Computed values

## Ag₂AuCu₄In₂ (C2/m, #12)
PET-OMat-S (machine-learned potential) results
formation energy: 0.01 eV/atom

## Mo2S2SeTe (Cm)
r2SCAN+D3(BJ) results
formation energy: -0.77 eV/atom

## Al₃Zn₂ (P3̄m1, #164)
r2SCAN meta-GGA results
formation energy: 0.06 eV/atom

## ordered In₀.₅Al₀.₅P₀.₅As₀.₅ (Pmm2, #25)
r2SCAN meta-GGA results
formation energy: -0.50 eV/atom

## Sb₅ScY₄ (I4/m, #87)
HSE06 hybrid DFT results
remark: doubtful: it includes the strain energy of another functional's geometry
formation energy: -1.34 eV/atom

## AuIn₂Ni (P3̄m1, #164)
HSE06 hybrid DFT results
remark: doubtful: it includes the strain energy of another functional's geometry
formation energy: -0.21 eV/atom

## Ba₂O₃Zn (C2/c, #15)
vdW-DF2 results
remark: doubtful: it includes the strain energy of another functional's geometry
formation energy: -2.53 eV/atom

## Cl₆GeNa₂Pb (R3, #146)
vdW-DF3-opt2 results
formation energy: -1.47 eV/atom

## Pt2PdB (Cmcm)
r2SCAN meta-GGA results
formation energy: -0.25 eV/atom

## Al₅CoRh₄ (P4/mmm, #123)
HSE06 hybrid DFT results
remark: doubtful: it includes the strain energy of another functional's geometry
formation energy: -1.21 eV/atom

## CuLaPdSn₂ (P4/nmm, #129)
DFT (PBEsol) results
formation energy: -0.68 eV/atom

## ordered K₂Na₀.₂₅Li₀.₇₅P (Imm2, #44)
DFT (PBEsol) results
formation energy: -0.32 eV/atom

## ordered Ba₀.₅Sr₁.₅Zn₄AlSn₃ (Fmm2, #42)
r2SCAN meta-GGA results
formation energy: -0.40 eV/atom

## GaGe₂Pd₈ (Immm, #71)
HSE06 hybrid DFT results
formation energy: -0.64 eV/atom

## Bi₂La₅Te₄Y (C2, #5)
DFT (PBEsol) results
formation energy: -1.40 eV/atom

## Al₂Se₃ (P3m1, #156), nanosheet, 1 layer
HSE06+D3(BJ) results
remark: doubtful: it includes the strain energy of another functional's geometry
formation energy: -0.88 eV/atom

## Al₄Ni₂PtRu (P4mm, #99)
r2SCAN meta-GGA results
formation energy: -0.80 eV/atom

## C₂NbTi₅ (Pm, #6)
MS0 results
remark: doubtful: it includes the strain energy of another functional's geometry
formation energy: -0.41 eV/atom

## PtSeSn (Pca2₁, #29)
DFT (PBEsol) results
formation energy: -0.61 eV/atom

## CoSiTi (P6̄2m, #189)
DFT-LDA results
remark: doubtful: it includes the strain energy of another functional's geometry
formation energy: -0.88 eV/atom

## O₁₆Sn₅Ti₃ (C2, #5)
DFT (PBEsol) results
formation energy: -2.27 eV/atom

## F₆NaRb₂Ru (Fm3̄m, #225)
r2SCAN+D3(BJ) results
formation energy: -2.66 eV/atom

## SiTa₂ (Pnma, #62)
MS-PBEl results
remark: doubtful: it includes the strain energy of another functional's geometry
formation energy: -0.48 eV/atom
expt.: SiTa2 (I4/mcm): formation enthalpy = -125.5 kJ/mol (298 K)

## Ba2Mg6In (C2/m)
optB88-vdW results
remark: doubtful: it includes the strain energy of another functional's geometry
formation energy: -0.17 eV/atom

## scheelite O₄TmV
DFT (PBEsol) results
formation energy: -2.86 eV/atom

## TaV3Ga2C2 (P3m1)
r2SCAN meta-GGA results
formation energy: -0.59 eV/atom

## ordered Cs₀.₅Rb₁.₅CaH₄ (Amm2, #38)
WC results
remark: doubtful: it includes the strain energy of another functional's geometry
formation energy: -0.35 eV/atom

## MgN₂Ti (Pnma, #62)
optB88-vdW results
remark: doubtful: it includes the strain energy of another functional's geometry
formation energy: -1.76 eV/atom

## MoSe₆TaW (Cm, #8)
PET-MAD-S 1.6 (machine-learned potential) results
remark: doubtful: it includes the strain energy of another functional's geometry
formation energy: -0.77 eV/atom

## VO2 (I4/m)
SOGGA results
remark: doubtful: it includes the strain energy of another functional's geometry
formation energy: -2.35 eV/atom
expt.: VO2 (monoclinic, P21/c): formation enthalpy = -718 kJ/mol, or -2.48 eV/atom (298 K)

## AsBaBi₂ (C2/m, #12)
DFT (PBEsol) results
formation energy: -0.48 eV/atom

## ordered Ta₀.₅Nb₀.₅As₀.₅P₀.₅ (Cm, #8)
DFT (PBEsol) results
formation energy: -0.86 eV/atom